DFT results

clean Ru(0001), surface Ru atom (bonded to 9 Ru, and to O and C of the adsorbate; level with the adsorbate-free surface's top heavy atom; one of 3 alike) beside intact adsorbed Cr(CO)6, surface coverage 0.99 nm⁻² by RPBE ΔSCF on r2SCAN+rVV10 geometries (remark: its lab check passed, but had no case like this; at best metastable, as a reacted form is lower) => Ru 3d5/2 binding energy (referenced to the Fermi level, calibrated to one measured line) 279.95 eV, Ru 3d5/2 binding energy shift relative to the substrate peak -0.04 eV